| Formula | Symmetry | Case | Theory | Remark | Result |
|---|---|---|---|---|---|
| ordered FeS0.5Se0.5 | P4mm | - | optB88-vdW | - | computed bandgap energy 0.0 eV |
| Al4CuNi3 | Im-3m | neutral Cu-site vacancy (VCu), 32-atom cell, from the pure elements | HSE | doubtful: it includes the strain energy of another functional's geometry | E_f 0.3 eV |